DFT results

Calculations on triclinic SnGeCSi5 (No. 1) with r²SCAN yield a density of states within about 0.4 eV of the Fermi energy of 0.122 states/eV per atom.
With GGA-PBEsol, we obtain for trigonal NbW2 (No. 164) a density of states within about 0.4 eV of the Fermi energy of 0.497 states/eV per atom.
With GGA-PBEsol, we obtain for a sheet of ZrSnS2TeSe (remark: doubtful) a density of states within about 0.4 eV of the Fermi energy of 0.248 states/eV per atom and a mixing enthalpy ΔH_mix with respect to ZrSnS2Se2 and ZrSnS2Te2 in the same 2D structure of 5.430 meV/atom.
With DFT-LDA, we obtain for F substituting for O (6-fold site) in Sr2HfRuO6 (I4/m) (16.7% F) (remark: doubtful) a density of states within about 0.4 eV of the Fermi energy of 0.323 states/eV per atom and a spin polarization near the Fermi level of -50.78 %.
Calculations on the Pb_Ge defect (site 1 of 2) in monoclinic PtPd3Ge2Si2 (No. 6) (25% Pb-doped) with LAK yield a density of states within about 0.4 eV of the Fermi energy of 0.296 states/eV per atom.
Calculations on PbSiGe2 (P-4m2) with r²SCAN yield a density of states within about 0.4 eV of the Fermi energy of 0.071 states/eV per atom.
With LAK, we obtain for the O_N defect in tetragonal TaMoN (No. 129) (1 in every 8 substituted) a density of states within about 0.4 eV of the Fermi energy of 0.254 states/eV per atom.
With rSCAN, we obtain for cubic Ti4CN3 (No. 221) a density of states within about 0.4 eV of the Fermi energy of 0.341 states/eV per atom.
With GGA-PBE, we obtain for hexagonal MgAl3B8 (No. 191) (remark: doubtful) a density of states within about 0.4 eV of the Fermi energy of 0.109 states/eV per atom.
Calculations on a neutral H interstitial in VNbCN (P3m1) (under -1.5% of biaxial strain in the (0001) plane, 36-atom cell) with r²SCAN yield a density of states within about 0.4 eV of the Fermi energy of 0.431 states/eV per atom.
With GGA-PBEsol, we obtain for B2 HfRu (Pm-3m) a density of states within about 0.4 eV of the Fermi energy of 0.282 states/eV per atom.
Calculations on the neutral v_Rh defect (site 2 of 2) in rhombohedral Rh5PtB6 (No. 155) (24-atom host supercell) with GGA-PBEsol yield a density of states within about 0.4 eV of the Fermi energy of 0.291 states/eV per atom.
With DFT-LDA, we obtain for the Sb_Se defect (site 1 of 3) in trigonal Pt2SSe3 (No. 156) (1 in every 12 substituted) (remark: doubtful: the average over energy may be far from the value at the Fermi level itself, and can even change the other way) a density of states within about 0.4 eV of the Fermi energy of 0.276 states/eV per atom.
With r2SCAN+rVV10, we obtain for monoclinic Hf6Co3NiSi6 (No. 8) a density of states within about 0.4 eV of the Fermi energy of 0.619 states/eV per atom and an E_mix (ref. Hf3Co2Si3 and Hf3Ni2Si3, both Cmcm) of 1.933 meV/atom.
With RPBE, we obtain for Ir substituting for Rh in B2 RhAl (Pm-3m) (1 in 16) a density of states within about 0.4 eV of the Fermi energy of 0.301 states/eV per atom.
With GGA-PBEsol, we obtain for Ti substituting for Nb in Ta2NbC3 (P-3m1) (1 in 4) a density of states within about 0.4 eV of the Fermi energy of 0.324 states/eV per atom.
Calculations on the S_Se defect (4-fold site) in hexagonal Ti3Se4 (No. 176) (1 in every 16 substituted) with GGA-PBEsol yield a density of states within about 0.4 eV of the Fermi energy of 0.555 states/eV per atom.
Calculations on Pt substituting for Cu in theta-CuGa2 (P4/mmm) (under -0.75% of biaxial strain in the (001) plane, 12.5% Pt) with GGA-PBE yield a density of states within about 0.4 eV of the Fermi energy of 0.265 states/eV per atom.
Calculations on the Cl_Te defect in maslovite (PtBiTe) (1 in every 8 substituted) with SCAN yield a density of states within about 0.4 eV of the Fermi energy of 0.415 states/eV per atom.
Calculations on Ti3CN2 (P-3m1) with r²SCAN yield a density of states within about 0.4 eV of the Fermi energy of 0.352 states/eV per atom.
With GGA-PBE, we obtain for the O_N defect (site 4 of 4) in trigonal HfZr2N3 (No. 164) (1 in every 18 substituted) a density of states within about 0.4 eV of the Fermi energy of 0.277 states/eV per atom.
Calculations on the As_Te defect in cubic MnTe2 (No. 205) (1 in every 16 substituted) with DFT-LDA yield a density of states within about 0.4 eV of the Fermi energy of 0.920 states/eV per atom, a spin polarization near the Fermi level of -80.24 %, a net magnetic moment of the simulation cell (spin only) of 9.305 Bohr magnetons and a maximum local spin moment of 1.587 Bohr magnetons.
Calculations on orthorhombic IrPdSi2 (No. 31) with GGA-PBEsol yield a density of states within about 0.4 eV of the Fermi energy of 0.191 states/eV per atom, a VRH shear modulus G of 99.12 GPa, an E_Hill of 256.6 GPa and a Hill-averaged Poisson ratio of 0.294.
With GGA-PBE, we obtain for the Zr_Ta defect in monoclinic HfTa2C3 (No. 12) (1 in every 10 substituted) a density of states within about 0.4 eV of the Fermi energy of 0.273 states/eV per atom.